Simulation summary

| Compound | System | Functional | Remark | Result |
|---|---|---|---|---|
| a-Al2O3 (7.2 OH/nm²) | surface Al atom (bonded to 5 O, and to O of the adsorbate; 1.9 Å below the adsorbate-free surface's top heavy atom) beside intact adsorbed acetic acid, coverage 0.90 per nm² | PBEsol ΔSCF on r2SCAN+rVV10 geometries | one small patch, and a learned potential made the glass; the surface is metastable, as it has a lower form; its calibration, in a metal, may not carry over | Al 2p3/2 core-level binding energy (CLBE, from the surface's pre-adsorption vacuum level, aligned to one measured peak) 79.60 eV |
| bare NiAl(110) surface | surface Al atom (bonded to 6 Ni and 4 Al, and to O and C of the adsorbate; 0.1 Å above the adsorbate-free surface's top heavy atom) beside reacted Cr(CO)6 (split into C5CrO5 (on Al and Ni) and CO (on Ni)), coverage 1.08 per nm² | RPBE ΔSCF on r2SCAN+rVV10 geometries | its lab check passed, but had no case like this; its calibration, in a metal, may not carry over; other products may be lower | Al 2p3/2 binding energy (referenced to the Fermi level, calibrated to one measured line) 73.03 eV |